PBEsol ΔSCF on r2SCAN+rVV10 geometries run on OH-terminated anatase TiO2(001) (4.7 terminal OH nm⁻²), surface Ti atom (bonded to 5 O, and to N of the adsorbate; 1.5 Å below the adsorbate-free surface's top heavy atom) beside intact adsorbed trimethyl(pyrrolidino)silane, coverage 0.78 per nm² (remark: its lab check passed, but had no case like this; the real surface's full reconstruction is left out; its calibration, in a metal, may not carry over; at best metastable, as a reacted form is lower; less sure for a transition metal in a compound) finished: binding energy Eb of the titanium 2p3/2 level with respect to the vacuum level of the surface without adsorbates (calibrated to one measured line) = 462.87 eV